First-principles data

Crystal, Case, Functional, Remark, Activation energy of non-dissociative desorption at 250 °C (Arrhenius) [eV], log10(k_des/s⁻¹) for molecular desorption at 150 °C, log10(k_des/s⁻¹) for molecular desorption at 250 °C
a-SiO₂ slab with 4.1 surface OH per nm², "(1-ethyl-1,4-cyclohexadiene)(ethylbenzene)ruthenium adsorbed on a full inhibitor layer of bis(dimethylamino)dimethylsilane (bound by SiMe2(NMe2)2 + H* → SiC4H12N* + C2H7N; 2.1 per nm²), 1.45 nm² cell", transition-state theory on rev-vdW-DF2//r2SCAN+rVV10, not checked against measurements; one patch of a glass that a learned potential made; the slab has a lower form; with estimated vibrations, 0.68, 11.0, 12.6